{"compound": "monoclinic CuPSe3", "space_group": "#12", "method": "r2SCAN+rVV10", "shear modulus [GPa]": 14.4, "Young's modulus [GPa]": 37.0, "Poisson ratio": 0.28, "density [g/cm³]": 4.91, "hydrostatic bulk modulus [GPa]": 22.2, "universal anisotropy index": 5.8}
{"compound": "rhombohedral Zn3Ga2Se6", "space_group": "#146", "method": "r²SCAN", "shear modulus [GPa]": 26.3, "Young's modulus [GPa]": 66.2, "Poisson ratio": 0.26, "density [g/cm³]": 5.10, "hydrostatic bulk modulus [GPa]": 46.0, "universal anisotropy index": 0.21}
{"compound": "Cs2NbSCl5", "space_group": "I4mm", "method": "r2SCAN+rVV10", "shear modulus [GPa]": 8.1, "Young's modulus [GPa]": 20.8, "Poisson ratio": 0.28, "density [g/cm³]": 3.53, "hydrostatic bulk modulus [GPa]": 16.0, "universal anisotropy index": 0.50}
{"compound": "La3ScAl2O9", "space_group": "P-3m1", "method": "r²SCAN", "shear modulus [GPa]": 119, "Young's modulus [GPa]": 296, "Poisson ratio": 0.25, "density [g/cm³]": 6.30, "hydrostatic bulk modulus [GPa]": 194, "universal anisotropy index": 0.01}
{"compound": "orthorhombic Sc8RhSn2", "space_group": "#71", "method": "r²SCAN", "shear modulus [GPa]": 39.8, "Young's modulus [GPa]": 101, "Poisson ratio": 0.27, "density [g/cm³]": 4.74, "hydrostatic bulk modulus [GPa]": 73.1, "universal anisotropy index": 0.08}
{"compound": "Mg6Sb2PN", "space_group": "Fm-3m", "method": "r²SCAN", "shear modulus [GPa]": 45.9, "Young's modulus [GPa]": 113, "Poisson ratio": 0.23, "density [g/cm³]": 3.73, "hydrostatic bulk modulus [GPa]": 69.3, "universal anisotropy index": 0.09}
{"compound": "orthorhombic ZnFeSnO4", "space_group": "#74", "method": "r2SCAN+U", "shear modulus [GPa]": 35.1, "Young's modulus [GPa]": 98.0, "Poisson ratio": 0.40, "density [g/cm³]": 6.13, "hydrostatic bulk modulus [GPa]": 158, "universal anisotropy index": 15}
{"compound": "tetragonal Ti2VPtN", "space_group": "#123", "method": "r²SCAN", "shear modulus [GPa]": 121, "Young's modulus [GPa]": 307, "Poisson ratio": 0.26, "density [g/cm³]": 8.96, "hydrostatic bulk modulus [GPa]": 218, "universal anisotropy index": 0.24}
{"compound": "orthorhombic ScPt2Ge", "space_group": "#63", "method": "r²SCAN", "shear modulus [GPa]": 62.4, "Young's modulus [GPa]": 167, "Poisson ratio": 0.34, "density [g/cm³]": 12.7, "hydrostatic bulk modulus [GPa]": 168, "universal anisotropy index": 1.4}
{"compound": "BaCaS2", "space_group": "R-3m", "method": "r2SCAN+rVV10", "shear modulus [GPa]": 32.1, "Young's modulus [GPa]": 80.3, "Poisson ratio": 0.25, "density [g/cm³]": 3.65, "hydrostatic bulk modulus [GPa]": 53.2, "universal anisotropy index": 0.59}
{"compound": "tetragonal Fe2CoPdPt4", "space_group": "#99", "method": "r²SCAN", "shear modulus [GPa]": 85.7, "Young's modulus [GPa]": 228, "Poisson ratio": 0.33, "density [g/cm³]": 15.6, "hydrostatic bulk modulus [GPa]": 221, "universal anisotropy index": 0.90}
{"compound": "Zr4PdC2", "space_group": "Cmcm", "method": "r²SCAN", "shear modulus [GPa]": 90.1, "Young's modulus [GPa]": 229, "Poisson ratio": 0.27, "density [g/cm³]": 7.14, "hydrostatic bulk modulus [GPa]": 168, "universal anisotropy index": 0.08}
{"compound": "rhombohedral EuCu5In", "space_group": "#166", "method": "r²SCAN", "shear modulus [GPa]": 38.4, "Young's modulus [GPa]": 102, "Poisson ratio": 0.33, "density [g/cm³]": 8.76, "hydrostatic bulk modulus [GPa]": 97.0, "universal anisotropy index": 0.23}
{"compound": "monoclinic Ca4Ru2O9", "space_group": "#14", "method": "r²SCAN", "shear modulus [GPa]": 71.0, "Young's modulus [GPa]": 183, "Poisson ratio": 0.29, "density [g/cm³]": 4.59, "hydrostatic bulk modulus [GPa]": 144, "universal anisotropy index": 0.24}
{"compound": "monoclinic Sr3Ir4Zn2", "space_group": "#12", "method": "r²SCAN", "shear modulus [GPa]": 33.8, "Young's modulus [GPa]": 90.0, "Poisson ratio": 0.33, "density [g/cm³]": 9.52, "hydrostatic bulk modulus [GPa]": 86.3, "universal anisotropy index": 2.2}
{"compound": "tetragonal BaAg8Zn4", "space_group": "#139", "method": "r²SCAN", "shear modulus [GPa]": 17.9, "Young's modulus [GPa]": 49.9, "Poisson ratio": 0.39, "density [g/cm³]": 8.75, "hydrostatic bulk modulus [GPa]": 77.8, "universal anisotropy index": 1.8}